1. a-Al2O3 with a surface OH coverage of 7.2 per nm², reaction O-H* + MoCl5 → O-MoCl4* + HCl at a full inhibitor layer of 1,3-diisopropylimidazol-2-ylidene (bound by IiPr → IiPr*; 0.9 per nm²), 1.11 nm² cell: r²SCAN+rVV10 (remark: one patch of a glass that a learned potential made; the slab has a lower form) H–Cl distance of the forming or breaking bond in the activated complex 1.52 Å, Mo–O distance of the forming or breaking bond in the activated complex 1.78 Å, O–H distance of the forming or breaking bond in the activated complex 1.24 Å, Mo–Cl distance of the forming or breaking bond in the activated complex 2.84 Å
2. otherwise hydrogen-terminated Si(001) 2x1 surface with rebonded SB-type steps, reaction SiH3CH3(g) → SiH2CH3* + H* (dissociative adsorption) at the two atoms of the upper terrace's last dimer (bare Si and bare Si), 4.73 nm² cell: transition-state theory on rev-vdW-DF2//r²SCAN+rVV10 (remark: r2SCAN+rVV10 missed its lab check on barriers) log10[k(800 °C)/s⁻¹], starting from the adsorbed state 10.9
3. dissociation of SiF2Br into SiFBr and F in the gas phase: ωB97M-V//ωB97X-D3(BJ) (remark: not checked against measurements) bond dissociation energy (BDE) at 0 K 4.42 eV
4. single N-for-O substitution in an amorphous InGaZnO4 model obtained by cooling at 270 K ps⁻¹, Fermi level at the conduction band minimum, against ½N2 and ½O2: HSE06 (relaxed in HSE06) (remark: a learned potential made the glass; not checked against measurements, and a related check on crystals missed) site-to-site variation (standard deviation) of ΔHf for the defect with charge +1 0.46 eV, site-to-site variation (standard deviation) of ΔHf for the defect with charge 0 0.20 eV, site-to-site variation (standard deviation) of ΔHf for the defect with charge -1 0.33 eV
5. the gas-phase dissociative electron attachment e⁻ + GeBr → Ge + Br⁻: ωB97M-V//ωB97X-D3(BJ) (remark: not checked against measurements; an atom's spin-orbit lowering may be too small) reaction threshold energy from thermochemistry at 0 K 0.20 eV
6. the gas-phase reaction Sn(acnac)2 → Sn(acnac) + acnac, acnac: 4-methylamino-3-penten-2-onato: PBE0-D3(BJ) (remark: not checked against measurements) ΔH_diss(298 K) of the bond 307.7 kJ/mol, reaction entropy at a temperature of 298 K and a pressure of 1 bar 239 J/(mol K)
7. diffusion of subsurface H toward the Al(111) surface, 2.0 H atoms/nm², from its most stable site up to 2.15 Å deep to that on the surface: RPBE on rescaled rev-vdW-DF2 geometries effective barrier for the overall process, ZPE not included 0.11 eV
8. the bcc Mo(110) / 7.5 C atoms per nm² / CsCl-type NiAl(110) junction, listed from the bottom up, matched at 9:6 surface cells, strained by up to 2.5%, each crystal's close-packed rows turned from the last one's by 16°: DFT (PBEsol) (remark: the same calculation in r2SCAN missed its lab check; an idealized interface) W_sep at the weakest cut 3.36 J m-2
9. β-Si3N4(0001) with 6.0 NH2 and 6.0 NH per nm², etch step (*N)HfF3 + HF(g) → *NH + HfF4(g) (HF breaking the last Hf-N back bond; once the site has reacted with 2 HF; Hf in place of the reacting Si atom; the site also has a dative bond to *NH2), 1.50 nm² cell: HSE06-D3(BJ)//r²SCAN+rVV10 (remark: not checked against measurements) reaction energy ΔEr (free reactants → free products) 0.67 eV
10. α-cristobalite SiO2(101) with 2.4 OSiMe3 and 2.4 OH per nm², etch step (*O)Si(CH3)3 + HI(g) → (*O)SiI(CH3)2 + CH4(g) (HI replacing CH3), 1.63 nm² cell: r²SCAN+rVV10 new Si–I bond length in the product 2.48 Å
11. polar orthorhombic (Pca21) ZrO2 with Ce on 6.25% of the cation sites, (001) film at +1% biaxial strain, one quasi-random Zr30Ce2O64 cell, uniform polarization reversal with the polar and spacer layers swapping roles: HSE06 on r²SCAN+rVV10 geometries (remark: not checked against measurements) polarization reversal barrier 33.0 meV per formula unit
12. surface reaction Al(acac)(ads) → Al(ads) + acac(ads) on Rh(211), acac: acetylacetonate: r²SCAN+rVV10//rev-vdW-DF2 (remark: the same calculation in rev-vdW-DF2 missed its lab check; the slab's lower magnetic state isn't used) activation energy from the adsorbed reactant 1.75 eV
13. H2S on aminated m-HfO2(001) with 3.8 nm⁻² of bridging NH2 and 3.8 nm⁻² of bridging OH, coverage 0.95 per nm², intact: r²SCAN+rVV10 (remark: not checked against measurements; the surface is metastable, as it has a lower form) E_ads (negative for stable adsorption) -0.53 eV
14. Mo(110) with one threefold-site O atom per two top-layer Mo atoms (2×1 periodicity), reacted N2O (split into N2 (on Mo) and O (on Mo)), coverage 0.89 per nm²: r²SCAN on r²SCAN+rVV10 geometries (remark: other products may be lower) adsorbate-modified work function 5.26 eV
15. gas-phase dissociative electron attachment e⁻ + SiF3(OPh) → SiF2(OPh)⁻ + F: B2GP-PLYP-D3(BJ)//ωB97X-D3(BJ) (remark: not checked against measurements) reaction threshold energy from thermochemistry at 0 K 4.61 eV
16. wurtzite gallium(III) nitride (P63mc), Pt interstitial, net spin 0 μB at charge +4 and 1 μB at charge +3: DD-r²SCAN (remark: one charge is never the lowest (negative U); such values missed their lab check) photon energy of vertical emission on electron capture at charge +4, if radiative 2.36 eV, vertical optical transition energy for hole ionization at q = +4 1.33 eV